Calculated properties

| compound | space group | system | functional | density of states within about 0.2 eV of the Fermi level [states/eV per atom] |
|---|---|---|---|---|
| hexagonal NbSeTe | P63mc, No. 186 | freestanding sheet, number of layers: 1 | PBE+rVV10L | 1.036 |